DFT results

* Mn2Co2RhIrAl2 [P-4m2]: r2SCAN interband imaginary permittivity ε″ at 3 eV 21, interband imaginary permittivity ε″ at 5 eV 9.1
* Ga₄IrBa [Pmma]: r2SCAN interband imaginary permittivity ε″ at 3 eV 13, interband imaginary permittivity ε″ at 5 eV 8.4
* SnPt₆Ba₂Sb [C2/m]: r2SCAN interband imaginary permittivity ε″ at 3 eV 9.3, interband imaginary permittivity ε″ at 5 eV 5.5
* AlMnRh₂ [P4/mmm]: r2SCAN interband imaginary permittivity ε″ at 0.5 eV 39, interband imaginary permittivity ε″ at 0.75 eV 24, interband imaginary permittivity ε″ at 1 eV 22, interband imaginary permittivity ε″ at 1.25 eV 25, interband imaginary permittivity ε″ at 1.5 eV 25, interband imaginary permittivity ε″ at 2 eV 17
* Sn₆Ru₄Ba [I4̄2m]: r2SCAN interband imaginary permittivity ε″ at 0.5 eV 42, interband imaginary permittivity ε″ at 0.75 eV 13, interband imaginary permittivity ε″ at 1 eV 12, interband imaginary permittivity ε″ at 1.25 eV 16, interband imaginary permittivity ε″ at 1.5 eV 18, interband imaginary permittivity ε″ at 2 eV 17
* AgCoLa₃ [C2/m]: r2SCAN interband imaginary permittivity ε″ at 3 eV 11, interband imaginary permittivity ε″ at 5 eV 4.6
* Ca2Au3GaAl4 [P-4m2]: r2SCAN interband imaginary permittivity ε″ at 0.5 eV 79, interband imaginary permittivity ε″ at 0.75 eV 34, interband imaginary permittivity ε″ at 1 eV 31, interband imaginary permittivity ε″ at 1.25 eV 20, interband imaginary permittivity ε″ at 1.5 eV 15, interband imaginary permittivity ε″ at 2 eV 17
* Sc2GaAl [Pmma]: r2SCAN interband imaginary permittivity ε″ at 0.5 eV 12, interband imaginary permittivity ε″ at 0.75 eV 16, interband imaginary permittivity ε″ at 1 eV 21, interband imaginary permittivity ε″ at 1.25 eV 29, interband imaginary permittivity ε″ at 1.5 eV 42, interband imaginary permittivity ε″ at 2 eV 28
* Al₂Ir₂Mg [P4/mbm]: r2SCAN interband imaginary permittivity ε″ at 0.5 eV 45, interband imaginary permittivity ε″ at 0.75 eV 29, interband imaginary permittivity ε″ at 1 eV 21, interband imaginary permittivity ε″ at 1.25 eV 30, interband imaginary permittivity ε″ at 1.5 eV 19, interband imaginary permittivity ε″ at 2 eV 15
* AgScGe₂ [P4/mmm]: r2SCAN interband imaginary permittivity ε″ at 3 eV 12, interband imaginary permittivity ε″ at 5 eV 6.7
* GaIr₄Nb₃ [P4/mmm]: r2SCAN interband imaginary permittivity ε″ at 0.5 eV 46, interband imaginary permittivity ε″ at 0.75 eV 29, interband imaginary permittivity ε″ at 1 eV 18, interband imaginary permittivity ε″ at 1.25 eV 11, interband imaginary permittivity ε″ at 1.5 eV 12, interband imaginary permittivity ε″ at 2 eV 25
* Ni₄YSb₂ [P4₂/mnm]: r2SCAN interband imaginary permittivity ε″ at 0.5 eV 76, interband imaginary permittivity ε″ at 0.75 eV 47, interband imaginary permittivity ε″ at 1 eV 28, interband imaginary permittivity ε″ at 1.25 eV 22, interband imaginary permittivity ε″ at 1.5 eV 18, interband imaginary permittivity ε″ at 2 eV 15
* praseodymium tetraboride [P4/mbm]: r2SCAN interband imaginary permittivity ε″ at 3 eV 7.6, interband imaginary permittivity ε″ at 5 eV 9.2
* LaScPt2Al [I-4m2]: r2SCAN interband imaginary permittivity ε″ at 3 eV 10, interband imaginary permittivity ε″ at 5 eV 7.0
* AuZr₂Sb₃ [P4̄m2]: r2SCAN interband imaginary permittivity ε″ at 0.5 eV 29, interband imaginary permittivity ε″ at 0.75 eV 33, interband imaginary permittivity ε″ at 1 eV 27, interband imaginary permittivity ε″ at 1.25 eV 18, interband imaginary permittivity ε″ at 1.5 eV 21, interband imaginary permittivity ε″ at 2 eV 14
* AgFe₂Ti₃ [P4/mmm]: r2SCAN interband imaginary permittivity ε″ at 0.5 eV 79, interband imaginary permittivity ε″ at 0.75 eV 53, interband imaginary permittivity ε″ at 1 eV 33, interband imaginary permittivity ε″ at 1.25 eV 24, interband imaginary permittivity ε″ at 1.5 eV 23, interband imaginary permittivity ε″ at 2 eV 19